DFT results

[DFT (r2SCAN)] Heusler MnCo2Ge, (111)-oriented surface, terminated by half a layer of Mn, with Co beneath: γ_surf = 2.44 J/m^2
[DFT (r2SCAN)] Ba3(PO4)2 (barium phosphate) (space group #166), (0001)-oriented surface, Ba-terminated, with 3 O beneath: γ_surf = 0.43 J/m^2